Calculated properties

Cl dopant at the O site of amorphous In-Zn-O with cation ratio In:Zn = 5:1, charge +1, as a chloride ion, with Cl bonded to In at 2.56 Å, In at 2.59 Å, In at 2.69 Å
functional: DFT-r2SCAN
remark: a learned potential made the glass
harmonic frequency of the defect's highest localized mode with the host clamped: 256 cm⁻¹
Bader partial charge on that chlorine: -0.65 e

pristine Cu(111), surface Cu atom (bonded to H and 9 Cu, and to Al of the adsorbate; 0.1 Å above the adsorbate-free surface's top heavy atom; one of 2 alike) beside reacted AlH3(NEtMe2) (split into C4H13AlN (on Cu) and H (on Cu)), coverage = 1.14/nm2
functional: PBEsol ΔSCF on r²SCAN+rVV10 geometries
remark: its lab check passed, but had no case like this; other products may be lower
binding energy of the Cu 2p3/2 photoemission line (zero at the Fermi level, calibrated using one measured line): 933.18 eV
EB(Cu 2p3/2) − EB(substrate Cu 2p3/2): 0.37 eV

dissociative ionization of gaseous ScCl3(C2H4) into ScCl2(C2H4) + Cl⁺ + 2 e⁻ by electron impact
functional: B2GP-PLYP-D3(BJ)//ωB97X-D3(BJ)
remark: not checked against measurements
thermochemical threshold at 0 K: 17.51 eV

Al7 N8 Sc1 (space group No. 8), B_Al, atomically ordered alloy, substitution at the 4b Wyckoff site, 4 neighbouring N atoms, average site–N distance 1.89 Å
functional: DD-RSH-CAM
remark: this charge state isn't settled
closest boron–nitrogen distance, charge state -1: 1.53 Å
magnitude of the B displacement from its lattice site for defect charge -1: 0.76 Å

5-layer stack of MoS2 in AbA CaC AbA BcB CbC stacking, atomic planes listed from the bottom, A/B/C for anions and a/b/c for cations
functional: r²SCAN+rVV10
remark: not checked against measurements
difference in mean electrostatic potential at the atomic sites (layer 5 minus layer 4, counted from the bottom): -8.7 mV
transferred electron density Δn from layer 4 (lower) to layer 5 (upper): 0.05 ×10¹² cm⁻²

Si(100)-(2×1), with one F on each dimer atom, etch step (*Ge)2SiF2 + F(g) → (*Ge)SiF3 + *Ge• (F• breaking the Si-Ge back bond, from the Si side; once the site has reacted with 1 F2; Ge in place of three of the site's Si neighbours), 1.18 nm² cell
functional: r²SCAN+rVV10
remark: its electronic state is in doubt; the saddle covers only a later part of the step
interatomic Si-F distance in the activated complex (bond made by the reaction): 1.65 Å
interatomic Si-Ge distance in the activated complex (bond cleaved by the reaction): 2.54 Å
lower bound on the imaginary frequency of the transition state: 79 cm⁻¹

Ga2O3 with an amorphous structure, O atom (bonded to 3 Ga; 2.71 Å from the defect) at interstitial H (charge -1; as a hydroxyl; nearest metals Ga at 2.3 Å, Ga at 2.5 Å, Ga at 2.6 Å, Ga at 2.9 Å and Ga at 3.2 Å)
functional: DFT-r2SCAN
remark: such values missed their lab check; a learned potential made the glass; metals trap two of the electrons, and in HSE06 such forms are almost never as stable as charge +1; includes a lasting rearrangement of the glass
C_Q(¹⁷O): 5.81 MHz
asymmetry parameter η of the electric field gradient tensor: 0.30

gaseous Zn(NEtMe), name: (ethylmethylamido)zinc
functional: CCSD(T)//ωB97X-D3(BJ)
remark: not checked against measurements
vertical ionization energy: 7.49 eV
vertical first electron affinity: 1.17 eV
AEA: 1.37 eV
vertical detachment energy of the anion: 1.68 eV